At the r²SCAN+rVV10 level, Tl2PtI6 (P4/mnc) shows a density of 7.02 g cm⁻³ and a cohesive energy Ec of 2.62 eV atom⁻¹.